First-principles data

When an extra Si atom in amorphous Ta40W35Si25 (relaxed from the largest voids, mean over sites) is calculated with r2SCAN (remark: a learned potential made the glass), the net Bader charge on Si in the relaxed resting position is -0.74 e, the QTAIM atomic volume of Si at the equilibrium position is 14.9 Å³, the μ(Si) at the equilibrium site is 0 Bohr magnetons and the nearest-neighbour distance from Si at its equilibrium position is 2.37 Å.
When CHC(O)CHCC on Al/Ru-terminated RuAl(110) is calculated with r2SCAN+rVV10//rev-vdW-DF2 (remark: the same calculation in rev-vdW-DF2 missed its lab check; the slab's lower magnetic state isn't used), the formation energy relative to CH4(g), H2O(g) and H2(g) is 6.46 eV.
We ran r2SCAN on an O atom (bonded to 2 Ga; to 2 Ga and 1 Zn without the defect; 2.53 Å from the defect) at an O vacancy with one H 2.0 Å away (charge -1; as H on metal; the missing O was bonded to 1 In and 2 Ga; the metals nearest to the vacant site are In at 1.5 Å, Ga at 2.0 Å, Ga at 2.6 Å, Zn at 3.3 Å and Ga at 3.4 Å) in amorphous In-Ga-Zn oxide (In:Ga:Zn = 2:3:1) (remark: not checked against measurements; a learned potential made the glass; it may ionize in a larger cell; metals trap two of the electrons, and in HSE06 such forms are almost never as stable as charge +1; without the cell's charged background, about 0.2 eV higher per unit of positive charge; with the core hole its sign may differ) and found that its initial-state ΔBE(O 1s) vs. the O mean in the defect-free film is -0.57 eV and its ΔEB(O 1s, initial state) with respect to the same site in the defect-free cell is 0.00 eV.
When the gas-phase dissociation Ti(OMe)4(NHMe2) → Ti(OMe)4 + HNMe2 is calculated with r2SCAN-D4//ωB97X-D3(BJ) (remark: not checked against measurements), the bond dissociation energy at 0 K is 0.60 eV.
We ran CCSD(T)//ωB97X-D3(BJ) on the gas-phase ligand exchange AlH2Cl + BH3 → AlH3 + BH2Cl (remark: not checked against measurements) and found that its enthalpy change of the reaction at 298 K is 66.4 kJ mol⁻¹.
We ran HSE06 on r2SCAN geometries on a Zn atom (bonded to 3 O; to 4 O without the defect; 2.00 Å from the defect) at an O vacancy holding one H (charge -1; as H on metal; the missing O was bonded to 2 In and 2 Zn; nearest metals Zn at 2.0 Å, In at 2.0 Å, Zn at 2.2 Å, In at 2.4 Å and Zn at 3.1 Å) in amorphous 5:1:6 indium-gallium-zinc oxide (remark: such values missed their lab check; a learned potential made the glass; it may ionize in a larger cell; metals trap two of the electrons, and in HSE06 such forms are almost never as stable as charge +1) and found that its ⁶⁷Zn quadrupolar coupling constant C_Q is -15.4 MHz.
When an unsupported (0001) film with a thickness of 2.9 nm, made of Re (P63/mmc, hexagonal) (13 atomic layers) is calculated with RPBE on rescaled r2SCAN geometries (remark: not checked against measurements), the energy ΔE above the bulk crystalline phase (T = 0 K) is 0.156 eV per atom and the excess energy normalized by the nominal surface area at 0 K is 2.43 J/m².
We ran transition-state theory on r2SCAN+rVV10 on the etch step (*N)2(*NH)Si(NH2) + HBr(g) → (*N)2(*NH)SiBr + NH3(g) (HBr replacing NH2) on β-Si3N4(0001) surface with 6.0 NH2 and 6.0 NH groups per nm² (1.50 nm² cell) (remark: this method missed its lab check on barriers; a higher saddle may lie on the way; the saddle covers only a later part of the step) and found that its log10 of the surface reaction rate constant in s⁻¹ at 25 °C, from the adsorbed state is -19.3, its log10 of the surface reaction rate constant in s⁻¹ at 250 °C, from the adsorbed state is -5.4 and its log10 of the surface reaction rate constant in s⁻¹ at 600 °C, from the adsorbed state is 2.1.
We ran rev-vdW-DF2//r2SCAN+rVV10 on the reaction In* + F* + H2O(g) → In(OH)* + HF(g) at a top In atom (originally bonded to 3 O and 3 F) on fluorinated bixbyite In2O3(111), with 3.4 F per nm² (1.78 nm² cell) (remark: not checked against measurements) and found that its ligand uptake energy (negative = exothermic) is 0.10 eV.
When the reaction chd* → cyclo[CH2CHCHCHCHCH]* + H* on Ir(111) precovered with 1.9 (EtCp) per nm² (1.61 nm² cell, chd: 1,3-cyclohexadiene) is calculated with harmonic transition-state theory on optB88-vdW//rev-vdW-DF2 (remark: the same calculation in rev-vdW-DF2 missed its lab check on clean surfaces' barriers; any barrier to entering the layer is left out; may be too fast, as any rise to the separated fragments isn't counted), the log10 of the reactive uptake coefficient at 300 °C, excluding site blocking by the layer is 0.0.
When an O atom (bonded to 4 In at 2.15 to 2.43 Å) in a-InGaO (In:Ga = 3:1) (defect-free, quenched sample 5) is calculated with r2SCAN with semicore states (remark: such values missed their lab check; a learned potential made the glass), the ¹⁷O C_Q is -3.12 MHz.
When one impact of a neutral 35 eV Ar atom on amorphous SiO2 with 4.1 Si-CH3 per nm² (incident along the normal, aimed at a point 0.1 Å from the middle of the widest gap between the top atoms, on a line that passes 1.83 Å from O 1.7 Å below the top and 1.53 Å from O 2.5 Å below the top, slab at 0 K, depths below the host's highest atom, negative above it) is calculated with r2SCAN molecular dynamics (remark: one trajectory, not a mean; a learned potential made the glass), the projectile depth after 1 fs is -1.79 Å, the projectile depth after 6 fs is -1.15 Å, the projectile depth after 11 fs is -0.50 Å, the projectile depth after 16 fs is 0.15 Å, the projectile depth after 21.1 fs is 0.79 Å and the projectile depth after 26.3 fs is 1.41 Å.
We ran r2SCAN+rVV10 on one triplet O2 molecule in amorphous MgAl2O4 (at one cell's lowest site, centred 1.63 Å from the nearest atom of the undisturbed glass, closest contact O to Mg 2.37 Å, at rest) (remark: a learned potential made the glass; bonds of the glass change; the search can miss sites where the gas takes an electron or reacts) and found that its harmonic vibrational frequency of the guest's highest mode with the glass atoms frozen is 1500 cm-1, its 2nd highest harmonic eigenfrequency of the guest with the glass immobilised is 230 cm-1, its 3rd highest guest harmonic frequency in the frozen-host approximation is 210 cm-1, its ω_harm of the guest (4th highest mode, fixed host) is 160 cm-1, its ω_harm of the guest (5th highest mode, fixed host) is 120 cm-1 and its ω_harm of the guest (6th highest mode, fixed host) is 50 cm-1.
When the sixth transition state in the aqueous cleavage of the Si-N bond of Si(NH2)F2-N(SiH3)2 (a cluster model of silicon nitride) by HO2⁻ (keeping its O-O bond) (3 further explicit waters, etchant at 1 mol/L, associative path; at this point: Si-N breaks) is calculated with B3LYP-D4/C-PCM, the silicon–nitrogen separation along the bond to the leaving group is 2.343 Å and the magnitude of the imaginary vibrational frequency is 90 cm-1.
We ran HSE06-D3//r2SCAN+rVV10 on MoO2Cl2 adsorbed on 4H-SiC(000-1), with one H on each top C atom (coverage 1.02 per nm², intact) (remark: not checked against measurements; the gap nearly closes, so it's sensitive to the cell and method) and found that its Ead (negative values indicate attraction to the surface) is -0.55 eV.
We ran RPBE on boundary diffusion of Ag in hcp Ru along the (11-22)[1-100] symmetric tilt boundary (remark: the same calculation in r2SCAN missed its lab check) and found that its energy of the segregated solute minus that at its most stable site in bulk Ru is -0.45 eV.
When H3O⁺-assisted hydrolysis of the Ti–N bond of TiF3-NHTi(OH)3 (a model cluster for the oxidized titanium nitride surface) in water (3 further explicit waters, etchant at 1 mol/L, hydrolysis) is calculated with ωB97M-V/SMD//B3LYP-D4 (remark: this method missed its lab check; the metal has fewer neighbors than in many solids, so may react far more easily than its film; the metal may hold too few waters; ωB97M-V's barriers on metals are below measured ones; forms with a further bridge, which can be much lower, were left out), the Δ‡G at 25 °C (greatest increase from the reactants or any preceding local minimum) is 40.0 kJ mol⁻¹ and the log₁₀(k_TST/s⁻¹) per bond (25 °C, [etchant] = 1 M) is 5.8.
When the reaction O-H* + SiH2Cl2 → O-SiH2Cl* + HCl (first ligand exchange) on hydroxylated β-Ga2O3(010) (5.8 terminal OH nm⁻², 5.8 bridging OH nm⁻²) (1.37 nm² cell) is calculated with r2SCAN+rVV10 (remark: not checked against measurements; includes a rearrangement of the surface; other bonds change too), the reactant adsorption energy (negative if bound) is -1.05 eV.
When a Zn atom (bonded to 4 O; 3.45 Å from the defect) at an O vacancy (charge +2; the missing O was bonded to 2 In and 2 Zn; nearest metals In at 2.1 Å, Zn at 2.2 Å, In at 2.6 Å, Zn at 2.8 Å and In at 3.4 Å) in amorphous In-Ga-Zn oxide (In:Ga:Zn = 5:1:3) is calculated with LAK on r2SCAN geometries (remark: such values missed their lab check; a learned potential made the glass), the ⁶⁷Zn quadrupolar coupling constant C_Q is 31.2 MHz.
When a pair made of magnesium replacing scandium and interstitial hydrogen in cubic Sc2O3 (Ia-3, cubic) (in its lowest form at each charge) is calculated with r2SCAN (remark: not checked against measurements), the minimum principal component of the elastic dipole tensor for q = 0 (positive = expansive) is -2.9 eV, the second-largest principal component of the elastic dipole tensor for charge state 0 (positive if the defect expands the lattice) is 0.3 eV and the P1 in the 0 charge state (elastic dipole principal values ordered P1 ≥ P2 ≥ P3, positive for dilatation of the crystal) is 2.2 eV.
When Si-Si bond cleavage in SiH2(OH)-SiH3 (a cluster model of silicon) by NH2O⁻ in aqueous solution (3 further explicit waters, etchant at 1 mol/L, associative path) is calculated with r2SCAN-D4/SMD//B3LYP-D4 (remark: this method missed its lab check), the Δ‡G at 25 °C (greatest increase from the reactants or any preceding local minimum) is 40.9 kJ mol⁻¹ and the log₁₀(k_TST/s⁻¹) per bond (25 °C, [etchant] = 1 M) is 5.6.
When the gas-phase protolysis W((CH3)3CN)2(N(CH3)2)2 + CH3OH → W((CH3)3CN)2(N(CH3)2)(CH3O) + HN(CH3)2 is calculated with PBE0-D3(BJ)//ωB97X-D3(BJ) (remark: the same calculation in ωB97M-V missed its lab check on activation energies), the Δ‡H at 298 K (singlet PES, referenced to separated reactants) is 1.8 kJ mol⁻¹.
We ran transition-state theory on PBEsol on a single Cr atom adsorbed at an A-type, square-microfaceted step of Pt(111) (remark: the same calculation in r2SCAN+rVV10 missed its lab check on barriers) and found that its per-path rate constant for hopping along the foot of the step at 25 °C is 2.7 s⁻¹, its per-path rate constant for hopping along the foot of the step at 100 °C is 830 s⁻¹, its per-path rate constant for hopping along the foot of the step at 250 °C is 580000 s⁻¹ and its per-path rate constant for hopping along the foot of the step at 400 °C is 2.2e+07 s⁻¹.
When Mg in solid solution in MoN (Pnma, orthorhombic) (rich limits set by the pure elements or spontaneous vacancies, ignoring other compounds) is calculated with PBEsol on r2SCAN geometries (remark: the same calculation in r2SCAN missed its lab check; the perfect host can distort, which makes this less sure; this route is in doubt), the Q (V_Mo mechanism, equilibrium, Mo-rich, from the most stable site) is 4.01 eV and the activation energy for Mo-vacancy-mediated diffusion at equilibrium under N-rich conditions, referenced to the most stable site is 2.94 eV.
When a 6-layer stack of BN in Ab Bc Ca Ab Bc Ab stacking (sites lettered from the bottom, anions in capitals) is calculated with optB86b-vdW (remark: not checked against measurements; this method probably binds layers somewhat too strongly), the Eb per interface is 25.64 meV Å⁻².
We ran r2SCAN+rVV10 on one Kr atom in Ta2O5 glass (at one cell's lowest site, centred 2.34 Å from the nearest atom of the undisturbed glass, closest contact Kr to O 2.70 Å, at rest) (remark: a learned potential made the glass) and found that its krypton partial charge from Bader analysis is 0.03 e, its maximum host-atom displacement is 0.37 Å and its strain energy stored in the glass is 0.43 eV.
We ran HSE06 on a pair made of bismuth at a substitutional site and interstitial silicon in diamond cubic Si (Fd-3m, cubic) (charge 0, spin 1/2, about Cs symmetry, nucleus: Bi with 5 Si at 2.53 to 3.06 Å, part of the defect and with the most spin) (remark: the isotropic part lacks core polarization) and found that its isotropic ²⁰⁹Bi hyperfine coupling a is -764 MHz and its b for ²⁰⁹Bi (A∥ = a + 2b) is 450 MHz.
We ran HSE06 on r2SCAN geometries on an In atom (bonded to 6 O; 3.84 Å from the defect) at an O vacancy holding one H (charge +1; as H on metal; the missing O was bonded to 3 In and 1 Zn; nearest metals In at 2.2 Å, In at 2.3 Å, Zn at 2.7 Å, In at 2.7 Å and Zn at 3.6 Å) in amorphous 10:1:1 indium-gallium-zinc oxide (remark: such values missed their lab check, which had only other elements; a learned potential made the glass) and found that its ¹¹⁵In quadrupolar coupling constant C_Q is -142 MHz.
When a pair made of carbon replacing nitrogen and lithium replacing aluminum in w-AlN (charge -1, atom: Li with 3 N at 1.94 to 1.95 Å and 1 C at 2.49 Å, part of the defect) is calculated with r2SCAN, the net Bader charge on Li in the ground state is 0.82 e.
We ran PBEsol on HSE06 geometries on a pair made of nitrogen replacing oxygen and sodium replacing magnesium in B1 MgO (charge 0, spin 1, about C2v symmetry) (remark: such values missed their lab check; not corrected for spin contamination; values under 150 MHz may be the supercell's) and found that its axial ZFS DSS from the spin-spin interaction alone is 29207 MHz and its magnitude of the spin-spin contribution to the fine-structure parameter E is 92 MHz.
When Y,Si-codoped t-ZrO2 (P42/nmc) with 12.5% Y and 6.25% Si on the cation sublattice and 3.12% of O sites vacant for charge compensation (stress-free, one quasi-random Zr26Y4Si2O62 cell) is calculated with r2SCAN (remark: not checked against measurements; the tetragonal cell is distorted, and is tetragonal only on average; the atoms moved further after the cell was relaxed, which leaves some stress), the short lattice constant of the pseudocubic cell is 5.121 Å, the second-longest pseudocubic lattice parameter is 5.156 Å and the length of the longest pseudocubic cell edge is 5.163 Å.
We ran r2SCAN on an In atom (bonded to 5 O and 1 H; to 5 O without the defect; 1.80 Å from the defect) at interstitial H (charge -1; as H on metal; nearest metals In at 1.8 Å, In at 1.8 Å, Ga at 3.0 Å, Ga at 3.1 Å and In at 3.3 Å) in amorphous In-Ga oxide (In:Ga = 2:1) (remark: such values missed their lab check, which had only other elements; a learned potential made the glass; usually not the lowest form at this charge) and found that its ¹¹⁵In quadrupolar coupling constant C_Q is 221 MHz and its EFG tensor asymmetry is 0.87.